First-principles data

* CH3CH2CH2CH3/Ir(111): rev-vdW-DF2 adsorbate C–C bond length 1.52 Å
* gas-phase Y(SiH3)Cl2 fragmentation yielding YCl2 and SiH3: B2GP-PLYP-D3(BJ)//ωB97X-D3(BJ) (remark: not checked against measurements) 0 K bond dissociation energy 2.38 eV
* a-InGaZnO4, O atom (bonded to 1 Ga and 2 Zn; 3.58 Å from the defect) at interstitial H (charge -1; as a hydroxyl; nearest metals Zn at 2.4 Å, Ga at 2.5 Å, Ga at 2.7 Å, Zn at 2.9 Å and Zn at 2.9 Å): DFT (r2SCAN) (remark: not checked against measurements; a learned potential made the glass; it may ionize in a larger cell; metals trap two of the electrons, and in HSE06 such forms are almost never as stable as charge +1; without the cell's charged background, about 0.2 eV higher per unit of positive charge; with the core hole its sign may differ) initial-state oxygen 1s core-electron binding energy minus its mean value in the film without defects -0.45 eV, O 1s binding energy shift without final-state effects, relative to the same atom in the absence of the defect -0.07 eV
* O-precovered Ru(0001) (0.25 ML, hcp sites, 2×2), Cl atom (bonded to Ru of the surface) of reacted SOCl2 (split into OS (on Ru) and 2 × Cl (on Ru)), at a coverage of 0.99/nm²: r2SCAN on r2SCAN+rVV10 geometries (remark: other products may be lower) ground-state Bader charge of Cl -0.46 e, Bader atomic charge q(Cl) in the core-hole final state, hole charge counted 0.03 e, adsorbate Bader electron gain in the core-hole state (overstates charge transfer) 0.60
* 2H-AlN, Os dopant on an Al site, ground-state configuration in each charge state: DFT (r2SCAN) (remark: not checked against measurements) V_rel (q = -1, EF = VBM) 6.3 Å³, relaxation volume in charge state -1 with the Fermi level at the conduction band minimum -0.5 Å³, dE_f/dε_∥ ((001) biaxial strain, tension positive, charge state -1, EF = E_VBM) -351 meV/%, strain coefficient of the formation energy for uniaxial stress along [100], tension positive, charge state q = -1, EF = VBM -125 meV/%
* (0001) face of beta-Si3N4 bearing 6.0 NH2 and 6.0 NH species per square nanometre, F atom (bonded to N of the surface) of reacted ClF3 (split into ClF2 (with no bond to the surface) and F (on N)), at a coverage of 0.67/nm²: r2SCAN ΔSCF on r2SCAN+rVV10 geometries (remark: not checked against measurements; other products may be lower) initial-state part of the F 1s shift (relative to F bonded to Cl in gaseous ClF3, the mean over its unlike such atoms) -0.66 eV
* one Ni atom on a free-standing pristine HfS2 monolayer with the octahedral 1T structure, as adsorbed: r2SCAN+rVV10 Ni Bader charge 0.25 e, atomic moment of nickel by Hirshfeld analysis 0.00 μB, total spin magnetic moment 0 μB, shortest Ni-S distance 2.16 Å, shortest Ni-Hf distance 2.77 Å
* ZrO2 in the tetragonal P42/nmc structure with Al replacing 12.5% of the cations and F replacing 6.25% of the anions, unstressed, disorder represented by a single Zr28Al4O60F4 quasirandom cell: DFT (PBEsol) (remark: not checked against measurements) shortest cell edge in the pseudocubic setting 5.028 Å, length of the middle pseudocubic axis 5.060 Å, longest pseudocubic lattice constant 5.201 Å